Computed values

compound	space group	case	theory	result	lab value
c-boron arsenide	-	-	LDA	optical absorption threshold at 10 per micron 3.355 eV; optical reflectance for 589 nm light 30.07 %; RI at 589 nm 3.429; 589 nm extinction coefficient 0.000; RI at 193 nm 2.291; 193 nm extinction coefficient 3.317	refractive index 3.29 (zincblende, 298 K)
tetragonal TlAgSe	P4/nmm	-	PBEsol	optical absorption threshold at 10 per micron 0.824 eV; optical reflectance for 589 nm light 43.82 %; RI at 589 nm 4.161; 589 nm extinction coefficient 1.729; RI at 193 nm 1.205; 193 nm extinction coefficient 2.258	-
tetragonal B<sub>2</sub>AsP	P-4m2	(4,4) superlattice	PBEsol	optical absorption threshold at 10 per micron 3.381 eV; optical reflectance for 589 nm light 29.67 %; RI at 589 nm 3.393; 589 nm extinction coefficient 0.004; RI at 193 nm 2.554; 193 nm extinction coefficient 3.546	-
tetragonal Rb<sub>2</sub>CuAuC<sub>4</sub>	P4/mmm	(3,3) superlattice	N12-SX	optical absorption threshold at 10 per micron 3.051 eV; optical reflectance for 589 nm light 11.87 %; RI at 589 nm 2.051; 589 nm extinction coefficient 0.000; RI at 193 nm 1.317; 193 nm extinction coefficient 0.584	-
orthorhombic bismuth niobate	Cmc2<sub>1</sub>	-	PBEsol	optical absorption threshold at 10 per micron 3.199 eV; optical reflectance for 589 nm light 23.19 %; RI at 589 nm 2.858; 589 nm extinction coefficient 0.000; RI at 193 nm 1.864; 193 nm extinction coefficient 1.671	-
RbAuC2	P4/mmm	-	PBEsol	optical absorption threshold at 10 per micron 2.191 eV; RI at 193 nm 1.490; 193 nm extinction coefficient 0.427	-
cubic perovskite yttrium orthoaluminate	-	-	r2SCAN	optical absorption threshold at 10 per micron 5.245 eV; optical reflectance for 589 nm light 12.42 %; RI at 589 nm 2.088; 589 nm extinction coefficient 0.000; RI at 193 nm 2.694; 193 nm extinction coefficient 1.275	YAlO3 (perovskite): refractive index 1.94 (emission peak 347 nm)